Simulation summary

Calculations on Ag5YSr2S6 in C2/m, monoclinic with r2SCAN yield a mean Bader atomic volume of silver of 19.9 Å³, a mean Bader atomic volume of strontium of 18.8 Å³, a mean Bader atomic volume of yttrium of 14.5 Å³ and a mean Bader atomic volume of sulfur of 26.4 Å³.

With r²SCAN+rVV10, we obtain for Ag8Se6S in Pm-3, cubic an EFG Vzz (Ag) of 0.43 ×10²¹ V/m², a (Vxx − Vyy)/Vzz at the Ag site of 0.00, an EFG Vzz (Se) of 46.8 ×10²¹ V/m², a (Vxx − Vyy)/Vzz at the Se site of 0.32 and an EFG Vzz (S) of 0.00 ×10²¹ V/m².

Calculations on Sr2ZnSe3 in Pnma with r²SCAN+rVV10 yield an electron effective mass along b of 0.20 m₀, a me* along a of 0.48 m₀ and an electron effective mass me* along the c direction of 1.4 m₀.

With r2SCAN, we obtain for Zr5MnN6 in C2/m, monoclinic (remark: metallic, and in good metals electrons carry most of the heat) a B/G of 1.63, a longitudinal sound velocity of 8.03 km/s, a speed of sound (transverse waves) of 4.66 km/s, a Debye velocity of 5.18 km/s, a Debye temperature of 675 K and a minimum phonon thermal conductivity of 1.9 W/m-K.

Calculations on ZnMg2Te3 in Cc, monoclinic with r²SCAN+rVV10 yield an elastic tensor component C11 of 67.9 GPa, an elastic tensor component C12 of 32.2 GPa, an elastic tensor component C13 of 27.3 GPa, an elastic tensor component C22 of 68.0 GPa, an elastic tensor component C23 of 28.2 GPa and an elastic tensor component C33 of 71.5 GPa.

With r²SCAN shifted to the HSE06 gap, we obtain for rruffite (Ca2Cu(AsO4)2·2H2O) a direct absorption edge (α = 1 μm⁻¹) of 4.56 eV, a calculated offset of the absorption onset above the band gap of 0.13 eV, a direct absorption edge (α = 10 μm⁻¹) of 6.11 eV, a direct absorption coefficient at 589 nm of 0.00 per μm and an ideal solar cell efficiency η (thickness L = 0.5 μm, direct absorption) of 0.0 %.

Calculations on Al2Cu15Ca2 in R-3m, rhombohedral with r2SCAN yield a small-sphere absorption in water over the 400–700 nm range of 22 μm²/μm³ and a small-sphere absorption in water over the 700–1350 nm range of 2.2 μm²/μm³.

With r2SCAN, we obtain for NpHgSr2O6 in C2/m, monoclinic an EFG Vzz (Sr) of -5.40 ×10²¹ V/m², a (Vxx − Vyy)/Vzz at the Sr site of 0.49, a Sr quadrupolar coupling constant CQ (absolute value) of 39.8 MHz and a maximum strontium nuclear quadrupole resonance (NQR) frequency of 6.50 MHz.

Calculations on HfTaO3N in P21 with r2SCAN yield a dNN(Ta–O) of 1.95 angstrom, a dNN(Hf–O) of 2.04 angstrom and a dNN(Ta–N) of 2.04 angstrom.

Calculations on Al2Au2Ce in P4/nmm, tetragonal with r2SCAN yield an elastic tensor component C11 of 165 GPa, an elastic tensor component C12 of 50.4 GPa, an elastic tensor component C13 of 82.8 GPa, an elastic tensor component C33 of 146 GPa, an elastic tensor component C44 of 48.2 GPa and an elastic tensor component C66 of 29.5 GPa.

With r2SCAN, we obtain for RuPrGe in P4/nmm, tetragonal a G of 43.4 GPa, a modulus of elasticity of 111 GPa, a Poisson's ratio ν of 0.28, a crystal density of 8.08 g/cm³, a modulus of hydrostatic compression of 80.2 GPa and an elastic anisotropy (universal index) of 1.4.

Calculations on Pb2Mn3H2P4O16 in P2_1/c, monoclinic with r²SCAN+U yield an energy above the ground-state hull of 0.0 meV per atom, a crystal density of 4.77 g/cm³ and a formation energy per atom including spin-orbit coupling of -2.188 eV atom⁻¹.

With r2SCAN, we obtain for Cu2PdCoSc4 in R-3m, rhombohedral a Pd quadrupolar coupling constant CQ (absolute value) of 15.9 MHz, a maximum palladium nuclear quadrupole resonance (NQR) frequency of 4.77 MHz, an EFG Vzz (Cu) of 0.36 ×10²¹ V/m², a (Vxx − Vyy)/Vzz at the Cu site of 0.00, a Cu quadrupolar coupling constant CQ (absolute value) of 1.89 MHz and a maximum copper nuclear quadrupole resonance (NQR) frequency of 0.945 MHz.

With r²SCAN + spin-orbit coupling, we obtain for IrFeP in F-43m, cubic an anisotropy constant K of -1.55 MJ/m³ and an anisotropy energy E_ani of -0.39 meV per magnetic atom.

With r2SCAN, we obtain for Sc6P5Se in C2/m, monoclinic a mean Bader atomic volume of scandium of 10.6 Å³, a mean Bader atomic volume of phosphorus of 27.4 Å³ and a mean Bader atomic volume of selenium of 27.8 Å³.

Calculations on Zn2AgCu in I-4m2, tetragonal with r2SCAN yield a Cu 3d orbital occupancy per atom of 9.8, an occupied Cu 3d band center relative to the Fermi level of -3.06 eV, an Ag 4d orbital occupancy per atom of 9.8, an occupied Ag 4d band center relative to the Fermi level of -5.61 eV, a Zn 3d orbital occupancy per atom of 10 and an occupied Zn 3d band center relative to the Fermi level of -7.76 eV.

Calculations on Rb2Sc4O7 in P-31m with r²SCAN shifted to the HSE06 gap yield a refractive index for 589 nm light polarised normal to the c axis of 1.90 and a refractive index along the c axis at 589 nm of 1.89.

Calculations on Cs2BeCrSe4 in Fddd with r²SCAN+rVV10 yield a dNN(Be–Se) of 2.26 angstrom, a dNN(Cr–Se) of 2.31 angstrom and a dNN(Cs–Se) of 3.66 angstrom.

With r²SCAN+rVV10, we obtain for Ge3Cl5F in Cm, monoclinic a hole effective mass along a direction 13° from [10−1] of 4.0 m₀, a hole eff. mass (b direction) of 6.5 m₀ and a hole effective mass along a direction 20° from [101] of 6.8 m₀.

Calculations on RhLa4Te3 in P2/c, monoclinic with r²SCAN+rVV10 yield a mean Bader atomic volume of lanthanum of 24.3 Å³, a mean Bader atomic volume of rhodium of 35.0 Å³ and a mean Bader atomic volume of tellurium of 43.0 Å³.

With r2SCAN, we obtain for K2ZnSb(SH)S3 in P-1 a splitting of the top two valence bands of 0.00 eV.

Calculations on Ca2Au6GeSi in Pmmn with r2SCAN yield a Si 3p orbital occupancy per atom of 3.3 and an occupied Si 3p band center relative to the Fermi level of -4.18 eV.

Calculations on CaSr8Ba4 in R-3m, rhombohedral with r2SCAN yield a dNN(Ba–Sr) of 4.09 angstrom, a dNN(Sr–Ca) of 4.09 angstrom and a Sr–Sr nearest-neighbor distance of 4.20 angstrom.

With r²SCAN+rVV10 shifted to the HSE06 gap, we obtain for SnHfO3 in R-3, rhombohedral a refractive index n (λ → ∞) of 2.10, a high-frequency dielectric constant ε∞ of 4.41, a real refractive index (589 nm) of 2.18, a Δn(λ → ∞) of 0.132, a birefringence at 589 nm of 0.154 and an Abbe number Vd of 17.

Calculations on Cu3MoTe4 in P-43m with r²SCAN+rVV10 yield an unsigned on-site spin magnetic moment (Mo, w/ SOC) of 0.77 μ_B and a net spin magnetisation including spin-orbit coupling of 1.00 μB per formula unit.

With r2SCAN, we obtain for Pd6Mg5Si in Cmmm, orthorhombic an average Bader charge of Mg of 1.59 e, an average Bader charge of Pd of -1.38 e and an average Bader charge of Si of 0.36 e.

Calculations on Al2Ga9Ca3 in Immm, orthorhombic with r2SCAN yield a Ca 3d partial density of states at the Fermi level per eV per Ca atom of 0.30, a Ga 4s partial density of states at the Fermi level per eV per Ga atom of 0.070, a Ga 4p partial density of states at the Fermi level per eV per Ga atom of 0.25 and an Al 3p partial density of states at the Fermi level per eV per Al atom of 0.22.

Calculations on AgLa5Se8 in I-4, tetragonal with r²SCAN+rVV10 yield a me* in the ab plane of 0.68 m₀ and an electron effective mass me* along the c direction of 1.4 m₀.

Calculations on PtCs3O2 in Pnnm, orthorhombic with r²SCAN+rVV10 yield a G of 11.3 GPa, a modulus of elasticity of 29.8 GPa, a Poisson's ratio ν of 0.31, a crystal density of 6.15 g/cm³, a modulus of hydrostatic compression of 26.4 GPa and an elastic anisotropy (universal index) of 1.2.

With r²SCAN+rVV10, we obtain for Cs5As2At in I4/mcm an average Bader charge of Cs of 0.68 e, an average Bader charge of As of -1.30 e and an average Bader charge of At of -0.80 e.

With r2SCAN, we obtain for Li3Sc2AlS6 in C2/m a splitting of the top two valence bands of 0.01 eV.

Calculations on Pd3CrSr2As4 in P-4m2, tetragonal with r2SCAN yield a logarithmic volume derivative of the magnetic moment of 0.61 and a modulus of hydrostatic compression of 86.8 GPa.